DFT results

r2SCAN meta-GGA predicts that Na3NiCr3S8 in R-3m has a conduction-band effective mass of 0.70 mₑ.

r2SCAN+U gives Eu3FeO6 in Cmc21 a conduction-band effective mass of 30.00 mₑ.

r2SCAN+rVV10 gives Cs2S3 in Cmc21 a conduction-band effective mass of 0.67 mₑ.

r2SCAN+rVV10 predicts that C15H15NO2 in P-1 has a conduction-band effective mass of 5.20 mₑ.

r2SCAN+rVV10 predicts that In4IBrCl2 in P2/m has a conduction-band effective mass of 0.24 mₑ.

r2SCAN meta-GGA predicts that Na2PrHoS4 in P2/m has a conduction-band effective mass of 0.58 mₑ.

r2SCAN meta-GGA predicts that AgBi(CO3)2 in C2/c has a conduction-band effective mass of 1.10 mₑ.

r2SCAN+rVV10 predicts that PtSBr2 in P-1 has a conduction-band effective mass of 0.73 mₑ.

r2SCAN+rVV10 predicts that Al(OH)2Br·2H2O in C2/c has a conduction-band effective mass of 0.44 mₑ.

r2SCAN+U predicts that CoGa2GeO6 in C2/c has a conduction-band effective mass of 0.30 mₑ.

r2SCAN+U+rVV10 predicts that NiFeCl6 in C2/m has a conduction-band effective mass of 5.10 mₑ.

r2SCAN meta-GGA gives Na3RuH7 in P42/mnm a conduction-band effective mass of 0.81 mₑ.

r2SCAN+rVV10 predicts that K6Br3Cl2F in C2/m has a conduction-band effective mass of 0.44 mₑ.

r2SCAN+rVV10 gives Cu2Mg3Cl8 in C2/m a conduction-band effective mass of 0.47 mₑ.

r2SCAN+rVV10 gives Ba4BiSbO in Cmcm a conduction-band effective mass of 0.24 mₑ.

r2SCAN meta-GGA gives CuTiF6 in C2/c a conduction-band effective mass of 20.00 mₑ.

r2SCAN+U predicts that K3AgCo2F9 in C2/m has a conduction-band effective mass of 1.20 mₑ.

r2SCAN+rVV10 gives ZrBr4 in P2/c a conduction-band effective mass of 3.80 mₑ.

r2SCAN+rVV10 gives C14H12O2S2 in P-1 a conduction-band effective mass of 4.60 mₑ.

r2SCAN+rVV10 gives H-form P4O10 a conduction-band effective mass of 0.68 mₑ.

r2SCAN meta-GGA predicts that SrZnO2 in I-42d has a conduction-band effective mass of 0.36 mₑ.

r2SCAN+rVV10 predicts that Tl3TeCl in C2/m has a conduction-band effective mass of 0.35 mₑ.

r2SCAN+rVV10 predicts that K(H2S)(SH) in Cmc21 has a conduction-band effective mass of 0.92 mₑ.

r2SCAN meta-GGA predicts that CoAlCr4S8 in F-43m has a conduction-band effective mass of 2.10 mₑ.